Simulation summary

Within PBEsol, NiCrF6 in R-3, rhombohedral ((0001) biaxial strain, ε = -2%) is found to have a largest single-site spin moment (m_max) of 1.773 μ_B, a ΔE vs. the undeformed cell of 1.625 meV atom⁻¹ and a mean in-plane stress (negative in compression) of -1.198 GPa.
Pb6SiGeO2 in P4/mmm, tetragonal was studied in PBEsol, where its formation energy per atom equals -0.13 eV per atom.
Fr3KBrCl3 in Amm2 was studied in PBEsol, where its median optical transition energy equals 9.604 eV.
Ta2Na2Se3S in P3m1, trigonal was studied in HSE06, where its cell length a equals 3.476 angstrom, its lattice parameter c equals 14.79 angstrom, its density equals 7.265 g cm⁻³, its average distance from each atom to its closest neighbor equals 2.641 angstrom, its shortest center-to-vertex distance in the Se coordination polyhedron equals 2.596 angstrom and its maximum distance from Se to its first-shell neighbors equals 2.926 angstrom.
PdS5 in C2/m, monoclinic was studied in RPA@r2SCAN (remark: doubtful: it includes the strain energy of another functional's geometry), where its formation energy per atom equals -0.07 eV per atom.
Within rVV10, SiCl2F3At in Cmce (at 0.5 GPa) is found to have a harmonic average of the effective mass of holes over crystal directions of 1.209 mₑ.
Within rev-vdW-DF2, CdHgSTe in R3m, rhombohedral (+2% biaxial strain parallel to (0001), zero out-of-plane strain) is found to have a min. optical phonon freq. at Γ (imag. as negative) of 20.34 1/cm.
Within r²SCAN, Ni3AgSb2Bi in Cm, monoclinic (+1.5% uniaxial deformation along [001]) is found to have a calculated electronic band gap of 0.00 eV.